First-principles data

When the Mn-C pair (Mn on Ru's site and interstitial C) in Ru [P63/mmc] (96-site supercell, 1.97 Å apart, sharing 4 host neighbours, C beside 5 Ru) is calculated with DFT-r2SCAN, the shortest carbon-ruthenium distance is 1.99 Å.